DFT results

Within r2SCAN+rVV10, CoSc<sub>7</sub>Cl<sub>12</sub> (R-3) is found to have a heat of formation of -2.13 eV/atom.